Simulation summary

Q: What does DFT (r2SCAN) give for ScTiP2 in R-3m?
A: The density of states N(E) averaged over approximately E$_F$ ± 0.2 eV is 0.510 states/eV per atom and the ⟨v$_F$⟩ is 4.420 10⁵ m/s.